AbbA/CaaC/BccB/CbbC-stacked 4-layer GaS (site letters run upward through the stack, cations lowercase and anions uppercase) was studied in rev-vdW-DF2 (remark: not checked against measurements), where its interlayer distance between the facing atomic planes of layers 1 and 2 from the bottom equals 3.128 angstrom, its interlayer distance between the facing atomic planes of layers 2 and 3 from the bottom equals 3.123 angstrom and its interlayer distance between the facing atomic planes of layers 3 and 4 from the bottom equals 3.163 angstrom.